Computed values

Task: estimate the ωB97X-D3(BJ) result for the pre-reactive complex of the abstraction BCl3 + SiH3 → BCl2 + SiH3Cl in the gas phase (calculated as a doublet).
Answer: B-Cl distance (bond that the reaction breaks) 1.79 Å, B-Cl Mayer bond order (bond that the reaction breaks) 1.21, Si-Cl distance (bond that the reaction forms) 3.07 Å and Si-Cl Mayer bond order (bond that the reaction forms) 0.08

Q: What does PBE0-D3(BJ) give for gaseous BCl2Br?
A: The B-Cl distance (centre to ligand) is 1.735 Å, the B-Br distance (centre to ligand) is 1.898 Å, the intrinsic atomic orbital charge on the central B is 0.08 e and the Bader charge on the central B is 1.94 e.

Q: What does PBE0-D3(BJ) give for gaseous BCl3?
A: The B-Cl distance is 1.74 Å.

Task: estimate the ωB97X-D3(BJ) result for a ligand-transfer intermediate in the gas-phase reaction NbCl5 + BH3 → NbHCl4 + BH2Cl (S = 0, new bonds formed and old bonds not yet broken).
Answer: B-Cl distance (bond that the reaction forms) 1.93 Å and B-Cl Mayer bond order (bond that the reaction forms) 0.73